DFT results

RPBE run on oxygen diffusion along the CSL heterointerface of Ru(0001) and Ti-terminated TiN(111), commensurate 16:13 interface supercell, rotated 13.9°, TiN strained 0.3%/0.3% (remark: the same calculation in r2SCAN missed its lab check; an idealized interface) finished: substitutional oxygen energy relative to the most stable oxygen state there = 1.20 eV, energy difference between interstitial O and the most stable state of O there = 0.00 eV